DFT results

[the learned potential PET-MAD, at its own relaxed structure and not DFT's] W2TaC (space group I4/mmm, No. 139): volume by a learned potential = 13.96 Å³ per atom, formation energy by a learned potential = -0.234 eV per atom, energy above rivals by a learned potential = 107 meV per atom
[HSE06, on the structure from r²SCAN+rVV10] strontium thiocyanate (space group C2/m, No. 12): electronic permittivity in HSE06 = 3.22